First-principles data

BaAlGe (P-6m2); DFT (LDA); formation energy -0.53 eV atom⁻¹